Calculated properties

With DFT-PBEsol, we obtain for SmAg2Ge2 (samarium silver germanide) (space group I4/mmm, tetragonal) (+2% biaxial strain in the (001) plane, other dimensions held) an avg. NN distance rNN of 2.697 angstrom, a min. Ag–1NN distance of 2.639 angstrom and a longest Ag–X distance (X = first-shell neighbor) of 2.639 angstrom. Calculations on PbP (lead phosphide) (space group P-3m1, trigonal) with optB88-vdW yield a calculated band gap Eg of 0.00 eV. Calculations on Zr4NiGaN2 (zirconium nickel gallium nitride) (space group P-6m2, hexagonal) with DFT (LDA) yield a DOS within ~0.2 eV of EF of 0.697 states/eV per atom. Calculations on LaZr2Si (lanthanum zirconium silicide) (space group Cmcm, orthorhombic) with hybrid DFT (HSE06) yield a V/N of 25.1 A^3/atom. Calculations on ZrCoNi2Al4 intermetallic (space group P4/mmm, tetragonal) (on the lattice of TiCoNi2Al4) with DFT (LDA) yield a calculated band gap Eg of 0.00 eV. Calculations on CoO (cobalt oxide) (space group F-43m, cubic) (spins parallel) with DFT-PBEsol yield a DOS within ~0.4 eV of EF of 1.171 states/eV per atom and a maximum site-projected spin moment of 1.506 μ_B. Experiment gives CoO (rock salt, Fm-3m) an ordered moment of 3.7 μB (for Co). Calculations on Zr4PSe5 (space group C2/m, monoclinic) with GFN1-xTB (tight binding) yield a DOS within ~0.2 eV of EF of 3.619 states/eV per atom. Calculations on Cu7Tl intermetallic (space group Fm-3m, cubic) with hybrid DFT (HSE06) yield a calculated band gap Eg of 0.00 eV.